compound	symmetry	system	functional	result
the product complex of the gas-phase ligand exchange Cu(P(CH3)3)(acac) + Al(CH3)3 → Cu(P(CH3)3)(CH3) + Al(acac)(CH3)2	-	singlet; acac: acetylacetonate	ωB97X-D3(BJ)	r(Cu–O) of the scissile bond 2.96 Å; MBO(Cu–O) for the bond broken during the reaction 0.00; r(Al–C) of the scissile bond 4.30 Å; MBO(Al–C) for the bond broken during the reaction 0.00; Cu-C internuclear distance for the bond formed in going from reactants to products 1.94 Å; Cu-C MBO (bond formed on reaction) 1.01
reactant complex of the gas-phase silylation Cu(dmap)2 + SiHCl3 → Cu(SiCl3)(dmap) + Hdmap	-	doublet; Hdmap: 1-dimethylamino-2-propanol, dmap: 1-dimethylamino-2-propoxide	ωB97X-D3(BJ)	r(Cu–O) of the scissile bond 1.90 Å; MBO(Cu–O) for the bond broken during the reaction 1.07; r(H–Si) of the scissile bond 1.45 Å; MBO(H–Si) for the bond broken during the reaction 0.94; Cu-Si internuclear distance for the bond formed in going from reactants to products 3.72 Å; Cu-Si MBO (bond formed on reaction) 0.00
AlNi	No. 221	defect pair of copper and off-center oxygen, each replacing one nickel atom,, isostructural with CsCl, 108 atomic sites per supercell	r2SCAN meta-GGA	d(Cu–O) in the lowest-energy structure found 2.06 Å